Simulation summary

At the HSEsol+SOC level, rhombohedral Cd2In2O5(11-20) surface (R3m) (7.1 Å thick) shows a CBM depth below vacuum of 4.70 eV.
At the r²SCAN level, tetragonal InGa4As5(100) surface (I-4m2) (6.1 Å thick) shows a CBM depth below vacuum of 4.70 eV.
According to HSEsol, orthorhombic Ag2SnSe3(010) surface (Cmc21) (3.7 Å thick) has a CBM depth below vacuum of 3.99 eV.
At the HSE06 level, orthorhombic Rb2CdO2(001) surface (Pbcn) (9.4 Å thick) shows a CBM depth below vacuum of 1.51 eV.
According to r²SCAN, orthorhombic alumina(100) surface (Cmc21) (19.4 Å thick) has a CBM depth below vacuum of 6.59 eV. As measured, Al2O3 (phase not stated) has an electron affinity of 1.92 eV.
According to r²SCAN, tetragonal Mg2SeTe(110) surface (I-42d) (4.4 Å thick) has a CBM depth below vacuum of 2.87 eV.
At the PBEsol+D3 level, trigonal cesium nonachlorodibismuthate(10-11) surface (P321) (10.8 Å thick) shows a CBM depth below vacuum of 3.25 eV.
At the LDA level, a sheet of RhTeCl (C2/m) (3 layers) shows a CBM depth below vacuum of 4.71 eV.
According to LDA, tetragonal Hg2SiS4(101) surface (I-42m) (15.1 Å thick) has a CBM depth below vacuum of 4.98 eV.
According to r²SCAN, an ultrathin sheet of Sb4Se3Te3 (remark: doubtful) has a CBM depth below vacuum of 4.57 eV.
According to HISS, monoclinic Mg3S2Se(010) surface (Cc) (12.2 Å thick) has a CBM depth below vacuum of 2.86 eV.
According to r2SCAN+D3(BJ)-ATM, an ultrathin sheet of monoclinic diindium pentatelluride (C2/m) (2 monolayers) has a CBM depth below vacuum of 3.99 eV.
According to r2SCAN+D3(BJ)-ATM, the (010) surface of In2B2PAs3 (Cm) (7.5 Å film) has a CBM depth below vacuum of 4.01 eV.
At the GGA-PBEsol level, monoclinic Pb5SnS6(010) surface (C2/m) (12.5 Å thick) shows a CBM depth below vacuum of 3.46 eV.
At the HSE12 level, monoclinic In5As2Sb3(010) surface (Cm) (6.7 Å thick) shows a CBM depth below vacuum of 4.21 eV.
According to TASK, chalcopyrite CdSiSb2(110) surface (4.5 Å thick) has a CBM depth below vacuum of 4.21 eV.
According to LDA, an ultrathin sheet of monoclinic Bi4Sb2SeTe8 (Cm) (1 ML) (remark: doubtful) has a CBM depth below vacuum of 4.55 eV.
At the HSE06 level, trigonal RbCrVCl6(11-20) surface (P312) (9.3 Å thick) shows a CBM depth below vacuum of 4.96 eV.
According to HSEsol+SOC, stannite Cu2HgGeTe4(100) surface (I-42m) (6.1 Å thick) has a CBM depth below vacuum of 4.42 eV.
According to HISS, monoclinic Ag2HgSnS3Te(010) surface (Cm) (12.3 Å thick) has a CBM depth below vacuum of 4.76 eV.
According to HISS, the (110) surface of NH4At (P-43m) (9.2 Å film) has a CBM depth below vacuum of 2.12 eV.
According to LDA, the (11-20) surface of Cd2ZnS2Te (P3m1) (4.1 Å film) has a CBM depth below vacuum of 3.52 eV.
At the HSE06 level, monoclinic FrPbSb(010) surface (C2/m) (9.2 Å thick) shows a CBM depth below vacuum of 2.87 eV.
According to HSE06, cubic ZrRhAs(110) surface (F-43m) (10.7 Å thick) has a CBM depth below vacuum of 3.54 eV.
According to HISS, an ultrathin sheet of orthorhombic neptunium triiodide (Cmcm) (1 ML) has a CBM depth below vacuum of 3.74 eV.
At the r2SCAN+D3(BJ) level, an ultrathin sheet of rhombohedral indium monosulfide (R-3m) (4 monolayers) shows a CBM depth below vacuum of 4.69 eV.
At the r2SCAN+rVV10 level, the (100) surface of KNa2P (Pmmn) (19.6 Å film) shows a CBM depth below vacuum of 2.83 eV.
According to GGA-PBEsol, rhombohedral MgTiN2(11-20) surface (R-3m) (7.5 Å thick) has a CBM depth below vacuum of 3.66 eV.
At the LDA level, the (110) surface of In3P2Sb (Cmc21) (8.4 Å film) shows a CBM depth below vacuum of 4.14 eV.
At the HISS level, the (010) surface of Sc2Te3 (Immm) (17.3 Å film) shows a CBM depth below vacuum of 4.22 eV.
According to OFR2, the (100) surface of K2NaSbO4 (I-4) (15.3 Å film) has a CBM depth below vacuum of 3.33 eV.
At the r2SCAN+D4 level, monoclinic Sr2CdTeO6(010) surface (C2/m) (8.6 Å thick) shows a CBM depth below vacuum of 4.42 eV.